Within HISS, substitutional Sn on the La site (SnLa) in hexagonal La2O3 (P-3m1) (overall spin moment 0 μB when the defect charge is +1, 1 μB when it is 0, metastable arrangement when it is 0) (remark: one charge is never the lowest (negative U); this method missed its lab check) is found to have a transition level above valence band (+1/0) of 4.12 eV and a transition level below conduction band (+1/0) of 1.78 eV.

the saddle point for the gas-phase Sn(OH)Cl3 + H2O → Sn(OH)2Cl2 + HCl protonolysis reaction (singlet pathway) was studied in ωB97X-D3(BJ), where its magnitude of the imaginary frequency equals 615 cm-1 and its total Hirshfeld charge on the first reactant's atoms equals -0.05 e.

Within optB88-vdW//rev-vdW-DF2, the reaction Ru(chd)(CO)3* → Ru(cyclo[CH2CHCHCHCHCH])(CO)3* + H* on Ru(10-15) precovered with 5.9 O per nm² (1.69 nm² cell, chd: 1,3-cyclohexadiene) (remark: the same calculation in rev-vdW-DF2 missed its lab check on clean surfaces' barriers; a ligand is bound by another atom than usual; the layer rearranges into a higher form than its reference, and a lower one may exist; an adsorbed state may be short-lived; the search may have missed a lower arrangement of the layer) is found to have an activation barrier from the adsorbed reactant of 1.38 eV.

Within HSE06 ΔSCF on r²SCAN geometries, an O atom (neighbours Zn at 1.91 Å (which has 3 O), Zn at 2.00 Å (5 O), Zn at 2.04 Å (4 O), Zn at 2.20 Å (5 O); 2.49 Å from the defect) at an O vacancy holding one H (charge +1; as H on metal; the missing O was bonded to 4 Zn; nearest metals Zn at 1.8 Å, Zn at 1.8 Å, Zn at 2.0 Å, Zn at 2.4 Å and Zn at 3.1 Å) in In-Zn-O in the amorphous phase (In:Zn at. ratio 1:2) (remark: not checked against measurements; a learned potential made the glass; without the cell's charged background, about 0.2 eV higher per unit of positive charge) is found to have a core-level O 1s binding-energy shift (relative to its element's mean in the defect-free film) of 0.22 eV.

The band of the Mo-O stretch of O bonded to Hf and Mo (mixed with the wag of NH2 bonded to two Hf; one mode per cell) at the reacting site after the step N-H* + MoO2Cl2 → N-MoO2Cl* + HCl on m-HfO2(001), aminated, with bridging NH2 and bridging OH densities of 3.8 and 3.8 per nm² respectively (cell area 1.1 nm²) was studied in r²SCAN+rVV10 (remark: not checked against measurements; the product may have lower forms), where its infrared intensity (per cell, field normal to the surface) equals 1.7 km/mol.

Within hybrid DFT (HSE06), H_i in a-In-Sn-Zn-O (In:Sn:Zn = 1:1:1) (realization no. 3 of the 150-atom cell, electron chemical potential at the CBM, atomic reference ½H2) (remark: a learned potential made the glass; not checked against measurements) is found to have a formation energy at the most stable site (charge +1) of -1.28 eV and a formation energy at the most stable site (charge -1, counting only the hydride at -1) of 0.99 eV.

Within LAK on r²SCAN geometries, an O atom (neighbours Zn at 1.90 Å (which has 3 O), In at 2.11 Å (5 O), In at 2.14 Å (6 O), In at 2.46 Å (6 O); 2.28 Å from the defect) at an O vacancy (charge +2; the missing O was bonded to 2 In and 1 Zn; nearest metals In at 2.3 Å, Zn at 2.4 Å, In at 2.6 Å, Zn at 2.9 Å and In at 3.1 Å) in amorphous In-Ga-Zn oxide (In:Ga:Zn = 4:1:1) (remark: such values missed their lab check; a learned potential made the glass; the sign means little, as η is near 1) is found to have a quadrupole coupling C_Q of ¹⁷O of -1.52 MHz and a field-gradient asymmetry η of 0.96.

the reactant complex of the gas-phase reaction MoCp2 + SiH3NHSiH3 → MoH(N(SiH3)2)Cp2 (triplet; second reactant: a molecular model of an imide bridge; surface modeled: silicon nitride) was studied in ωB97X-D3(BJ), where its H-N distance (bond that the reaction breaks) equals 1.02 Å, its H-N Mayer bond order (bond that the reaction breaks) equals 0.86, its Mo-H distance (bond that the reaction forms) equals 2.73 Å, its Mo-H Mayer bond order (bond that the reaction forms) equals 0.06, its Mo-N distance (bond that the reaction forms) equals 3.74 Å and its Mo-N Mayer bond order (bond that the reaction forms) equals 0.00.

Within rev-vdW-DF2 on r²SCAN+rVV10 geometries, the reaction Si-O + H2O → Si-OH + H-O of one molecule with one Si-O bond in TiSi2O6 (amorphous) (one representative 1.61 Å Si–O bond in a 139° Si–O–Ti linkage, with 4 O ligands on the attacked Si and 1 Si and 1 Ti on the leaving O) (remark: the same calculation in r2SCAN+rVV10 missed its lab check on reaction energies; a learned potential made the glass; other bonds change too; the search is unsure in glasses with a metal; the attacked bond doesn't fully break; counted from a lower form of the glass) is found to have a reaction energy (from the free gas and the empty glass, negative if favourable) of 0.21 eV.

Within BEEF-vdW on rev-vdW-DF2 geometries, an ordered monolayer of the alcohol C12H26O (R-OH → RO* + ½ H2, R = dodecyl) on adsorbate-free Pt(111) surface (Γ = 3.75 molecules nm⁻², 1/cell) (remark: this kind of calculation missed its lab check; such changes were mostly too negative) is found to have a change in work function on coating of -0.92 eV.

Within hybrid DFT (HSE06), the Au-In pair (AuSi–InSi) in Si (ground-state structure at each charge state q) (remark: the spin is unsure) is found to have a change in formation energy at a hydrostatic volume change of -1.5% (charge 0) of 136 meV, a change in formation energy at a hydrostatic volume change of +1.5% (charge 0) of -134 meV, a change in formation energy at -2% biaxial strain in the (001) plane in the most favourable orientation (charge 0) of 181 meV, a change in formation energy at +2% biaxial strain in the (001) plane in the most favourable orientation (charge 0) of -264 meV, a change in formation energy at -1% strain under uniaxial stress along [110] in the most favourable orientation (charge 0) of 6 meV and a change in formation energy at +1% strain under uniaxial stress along [110] in the most favourable orientation (charge 0) of -93 meV.

The Mn-O pair (MnGa–ON) in gallium nitride GaN (charge +1, spin 2, about Cs symmetry, nucleus: Ga with 4 N at 1.94 to 1.95 Å, 3.11 Å from the atom with the most spin, mean of 2 alike) was studied in PBEsol on HSE06 geometries (remark: the isotropic part lacks core polarization), where its isotropic ⁶⁹Ga hyperfine coupling a equals 17.5 MHz and its axial ⁶⁹Ga hyperfine coupling b (A∥ = a + 2b) equals 1.25 MHz.

The C-Y pair (CN–YAl) in aluminum nitride AlN (charge 0, spin 1/2, about C3v symmetry, nucleus: N with 4 Al at 1.88 to 1.90 Å, 2.88 Å from the atom with the most spin, mean of 3 alike) was studied in r²SCAN on HSE06 geometries (remark: in a test radical the isotropic part was over 25% off the all-electron value), where its isotropic ¹⁴N hyperfine coupling a equals 8.36 MHz and its axial ¹⁴N hyperfine coupling b (A∥ = a + 2b) equals 2.71 MHz.

Within r²SCAN-D4//ωB97X-D3(BJ), the gas-phase protolysis Pt(MeCp)(CH3)2(OH) + H2O → Pt(MeCp)(CH3)(OH)2 + CH4 (remark: the same calculation in ωB97M-V missed its lab check on activation energies) is found to have an activation enthalpy at 298 K (from separated reactants, singlet path) of 137.6 kJ/mol.

Substitutional Ge on the Zn site (GeZn) in zinc selenide ZnSe (defects of charge +2 at 1 × 10²⁰ cm⁻³, no scattering by free electrons or holes) was studied in HSE06 (partly with r²SCAN force constants) + T-matrix and Boltzmann transport (remark: the same calculation in r2SCAN missed its lab check on dopants that give free carriers; the defect's scattering is probably a little low; the change in the bonds probably reaches beyond the atoms calculated), where its mean phonon-defect scattering rate (0.5 THz) equals 0.022 ns⁻¹, its mean phonon-defect scattering rate (1 THz) equals 0.45 ns⁻¹, its mean phonon-defect scattering rate (1.5 THz) equals 7.6 ns⁻¹, its mean phonon-defect scattering rate (2 THz) equals 64 ns⁻¹ and its mean phonon-defect scattering rate (3 THz) equals 39 ns⁻¹.

Within RPBE on rescaled r²SCAN geometries, a Cl interstitial (Cl_i) in Hf (P63/mmc) (P_Cl2 = 1 bar, solid solution only, compounds not considered) (remark: not checked against measurements) is found to have a log10 of the solubility in Cl atoms per host atom (100 °C) of -4.7, a log10 of the solubility in Cl atoms per host atom (400 °C) of -4.8 and a log10 of the solubility in Cl atoms per host atom (800 °C) of -4.8.

Within LAK + defect scattering theory, interstitial N next to a vacancy of Al in Al3Hf (I4/mmm) (vacancy on the 4d Al site, in a hole beside the vacant site, D022 structure) (remark: not checked against measurements) is found to have a residual resistivity in the dilute limit (averaged over directions) of 25.8 μΩ cm per at.%.

Within hybrid DFT (HSE06), the S-vacancy pair (SAs–VGa) in gallium arsenide GaAs (charge 0, spin 1, about Cs symmetry, nucleus: Ga with 4 As at 2.44 to 2.47 Å, 2.44 Å from the atom with the most spin, mean of 2 alike) (remark: the ground state is unsure; the isotropic part lacks core polarization) is found to have a principal ⁶⁹Ga hyperfine value (smallest in size) of -21.3 MHz, a principal ⁶⁹Ga hyperfine value (middle in size) of -26.2 MHz and a principal ⁶⁹Ga hyperfine value (largest in size) of -27.7 MHz.

The ligand transfer F* + PCl3 → Cl* + PFCl2, which hands Cl to a top Zn atom (originally bonded to 4 F and 1 O) on fluorinated wurtzite ZnO (10-10) surface with an F coverage of 11.9 nm⁻² (1.34 nm² surface cell) was studied in r²SCAN+rVV10 (remark: the product has a lower form; the surface is metastable, as it has a lower form), where its length of the new Cl-Zn bond in the product equals 2.34 Å.

Within CCSD(T)//ωB97X-D3(BJ), gaseous SiMe3(CF3) (name: trimethyl(trifluoromethyl)silane) (remark: not checked against measurements) is found to have a vertical ionization energy of 11.37 eV and an adiabatic ionization energy of 9.94 eV.

Within LAK + defect scattering theory, the rearranged configuration of C initially on the Pt site in platinum silicide Pt2Si (I4/mmm) (remark: not checked against measurements; a host atom left its site as it relaxed) is found to have a residual resistivity in the dilute limit (averaged over directions) of 20.6 μΩ cm per at.%.

Within DFT (r2SCAN), In:CdS in the wurtzite (P6₃mc) structure at [In] = 2.8×10²⁰ cm⁻³, i.e. 1.39% of the Cd sites (neutral dopants in a periodic supercell, lattice constants fixed at the undoped r2SCAN+rVV10 values, without SOC) (remark: not checked against measurements) is found to have a computed band gap of the undoped host of 1.659 eV.

Sn diffusing by the vacancy mechanism in zirconium boride ZrB2 (P6/mmm) (on the Zr sublattice, in a pair with one Zr vacancy) was studied in PBEsol on r²SCAN geometries (remark: the same calculation in r2SCAN missed its lab check; may not be converged with the cell's size), where its activation energy of diffusion at a fixed vacancy concentration equals 4.78 eV.

Within LC-ωPBE, a Si dangling bond (backed by two N and one O) near the interface of Si2N2O on Si(001) (3.4 Å into the amorphous Si2N2O from interface 2, total charge 0, reaction: Si• + HF → Si-F + H) (remark: one path at one site in one model; the released atom ends up bonded, not free; an end point may not be fully relaxed; more than one step, with one saddle converged; the path dips below its start; the reactants have a lower arrangement; not checked against measurements) is found to have a forward barrier of 1.41 eV.